NiCu5In2 (space group P4/mmm)
functional: BEEF-vdW
DOS near E_F (about ±0.4 eV): 0.378 states/eV per atom

Nb1 O10 Ta2 V1 (space group Amm2), molybdenum replacing tantalum (Mo_Ta) (site 1 of 2), 1 out of 4
functional: GGA-PBEsol
substitution energy E_sub: 3.04 eV

Mg5 Si3 Sr2 (space group P4mm), neutral hydrogen interstitial defect (H_i), 30-atom supercell
functional: GGA-PBEsol
DOS near E_F (about ±0.4 eV): 0.294 states/eV per atom

Cr4Ru, (100) film, about 10 Å thick ({210} on the underlying cubic axes), with Ta for the outermost Cr
functional: GGA-PBEsol
avg. NN distance r_NN: 2.408 Å
vertical height h between the lowest and highest atoms: 8.970 Å
minimum distance d_min from a substitution site to any atom in the rest of the slab: 2.525 Å

Li2 Na1 Sb1(110) surface (space group Fm-3m), 12.0 Å thick film
functional: r²SCAN
surface energy σ: 0.55 J m⁻²

Ru6 Si5 Zn1 (space group C2/m), arsenic replacing silicon (AsSi) (site 1 of 3), 1 out of 10
functional: HSE
substitution energy E_sub: 1.45 eV

PtTe2 (space group Pa-3), neutral Te interstitial, 24-atom cell, Pt-rich
functional: DFT-LDA
remark: doubtful: it includes the strain energy of another functional's geometry
E_form: 2.95 eV

Ag3 La1 Zn2 (space group P63/mmc)
functional: PET-OMAD-S (machine-learned potential)
heat of formation: -0.18 eV/atom

RuNi3Si8 (space group Fmmm), As substituting for Si, 1 in 16
functional: HSE
DOS near E_F (about ±0.4 eV): 0.169 states/eV per atom

Sc1 Te4 Tl2 Y1 (space group P2/m), neutral tellurium vacancy (VTe) (next to 1 Sc, 3 Tl and 2 Y), 32 atoms per supercell, pure elements as reference
functional: HSE
remark: doubtful: it includes the strain energy of another functional's geometry
E_form: 3.50 eV

Al5 Cu1 Ni6 (space group C2/m), gallium replacing nickel (GaNi) (next to 7 Al, 1 Cu and 6 Ni), 1 out of 12
functional: r²SCAN
lattice parameter a: 7.065 Å
b-axis lattice constant: 12.13 Å
lattice parameter c: 4.049 Å
average distance from the dopant site to its 14 nearest neighbors: 2.692 Å
volume change per atom: 2.293 %

Ga2 La1 (space group Fd-3m), lead replacing gallium (PbGa), with 3.12% lead
functional: GGA-PBEsol
DOS near E_F (about ±0.4 eV): 0.572 states/eV per atom